Calculated properties

[r²SCAN+rVV10] BaIn2As2 (P63/mmc), (10-11) surface: surface energy = 0.79 J/m²
[DFT (r2SCAN)] N13Sc12Zn (I4/m, No. 87), (510) surface: surface energy = 1.29 J/m²